Crystal  Space group  Case  experimental value  Method  Remark  Result
(110) Y5Ru4Ga surface  P4/mmm, no. 123  9.6-Å-thick slab  -  WC  doubtful  N(E) within ~0.2 eV of EF 0.885 states/eV per atom
RuIr4  I4/m  -  -  r²SCAN+SOC  -  N(E) within ~0.2 eV of EF 0.856 states/eV per atom
(10-11) W4Ni9 surface  R-3m, no. 166  11.8-Å-thick slab  -  r²SCAN  -  N(E) within ~0.2 eV of EF 1.062 states/eV per atom
(100) Pd2TeSe2S surface  P2_1, no. 4  18.3-Å-thick slab  -  PBEsol  -  N(E) within ~0.2 eV of EF 0.373 states/eV per atom
(11-20) RhZn2Ga surface  P6_3/mmc, no. 194  10.4-Å-thick slab  -  GAM  -  N(E) within ~0.2 eV of EF 0.437 states/eV per atom
NbPt4Pd2  C2/m, no. 12  -  -  PBEsol  -  N(E) within ~0.2 eV of EF 0.764 states/eV per atom; Voigt–Reuss–Hill shear modulus 94.71 GPa; Young's modulus (Voigt–Reuss–Hill average) 253.5 GPa; Poisson's ratio (Voigt–Reuss–Hill average) 0.338; polycrystalline longitudinal elastic wave velocity vl 4.761 km s⁻¹; shear sound speed (polycrystalline) 2.353 km s⁻¹
MnTa2S6  C2/m, no. 12  two-dimensional structure, number of layers: 1  -  r²SCAN+D3(BJ)  -  N(E) within ~0.2 eV of EF 0.292 states/eV per atom; spin polarization near the Fermi level -56.87 %; largest single-site spin moment (m_max) 2.010 Bohr magnetons
(110) NiAu3 surface  P4/mmm, no. 123  8.2-Å-thick slab  -  HSE06  doubtful  N(E) within ~0.2 eV of EF 0.400 states/eV per atom
Hf4PdCu  P4/mmm  (110) surface, 9.0 Å film  -  N12  -  N(E) within ~0.2 eV of EF 0.970 states/eV per atom
Pd5Sn  -  film, in (110) orientation,, roughly 9 Å in thickness, a {111} face of the cubic parent, outermost palladium substituted with platinum  -  r²SCAN  -  N(E) within ~0.2 eV of EF 0.804 states/eV per atom
(010) La2IrPd surface  P2_1/m, no. 11  8.7-Å-thick slab  -  PBEsol  -  N(E) within ~0.2 eV of EF 0.709 states/eV per atom
Mg5PdAg4  P4/mmm  -  -  SOGGA  -  N(E) within ~0.2 eV of EF 0.316 states/eV per atom
(100) YPdAuAg surface  I-4m2, no. 119  8.3-Å-thick slab  -  r²SCAN+SOC  -  N(E) within ~0.2 eV of EF 0.571 states/eV per atom
Fe4Co  Fmmm, no. 69  -  -  BEEF-vdW  -  N(E) within ~0.2 eV of EF 0.683 states/eV per atom; spin polarization near the Fermi level -16.61 %; largest single-site spin moment (m_max) 2.560 Bohr magnetons
WRhPt  Imm2  -  -  PBEsol  -  N(E) within ~0.2 eV of EF 0.583 states/eV per atom; Fermi-surface average of vF 5.756 10⁵ m/s; Voigt–Reuss–Hill shear modulus 160.1 GPa; Young's modulus (Voigt–Reuss–Hill average) 411.6 GPa; Poisson's ratio (Voigt–Reuss–Hill average) 0.285; polycrystalline longitudinal elastic wave velocity vl 5.392 km s⁻¹
(101) Hf3Zn2 surface  P4/mmm, no. 123  9.5-Å-thick slab  -  PBEsol  -  N(E) within ~0.2 eV of EF 0.893 states/eV per atom
Nb2Mo2CN3  P2/m, no. 10  -  -  r²SCAN+rVV10  -  N(E) within ~0.2 eV of EF 0.253 states/eV per atom
CoPd  -  film, in (0001) orientation,, roughly 8 Å in thickness, a {111} face of the cubic parent, outermost palladium substituted with silver  -  PBEsol  -  N(E) within ~0.2 eV of EF 0.625 states/eV per atom; spin polarization near the Fermi level -47.17 %; largest single-site spin moment (m_max) 1.762 Bohr magnetons
NaCl-type neptunium monoarsenide  -  -  ordered moment 2.5 μB (NaCl type, single crystal, for Np, field-induced ferromagnetic state at 50 kOe, neutron diffraction)  optPBE-vdW  -  N(E) within ~0.2 eV of EF 3.276 states/eV per atom; Fermi-surface average of vF 0.673 10⁵ m/s; spin polarization near the Fermi level 94.29 %; largest single-site spin moment (m_max) 3.729 Bohr magnetons
TiAg2Al  P4/mmm  -  -  r²SCAN+rVV10  -  N(E) within ~0.2 eV of EF 0.479 states/eV per atom; Fermi-surface average of vF 6.167 10⁵ m/s; spin polarization near the Fermi level 10.13 %; largest single-site spin moment (m_max) 1.056 Bohr magnetons
(101) Zr4CoPt surface  P4/mcc, no. 124  8.3-Å-thick slab  -  LDA  -  N(E) within ~0.2 eV of EF 1.144 states/eV per atom
YFe2Ge2  I4/mmm, no. 139  -  -  HSE06  doubtful: the run may have ended in a false, metastable or unconverged electronic or spin state  N(E) within ~0.2 eV of EF 0.251 states/eV per atom; spin polarization near the Fermi level -0.21 %; largest single-site spin moment (m_max) 1.400 Bohr magnetons
Mg3Zr4  I4/mmm, no. 139  -  -  r²SCAN  -  N(E) within ~0.2 eV of EF 0.649 states/eV per atom
(110) Zr3Ti2Ag surface  P4/mmm, no. 123  6.5-Å-thick slab  -  WC  doubtful  N(E) within ~0.2 eV of EF 1.543 states/eV per atom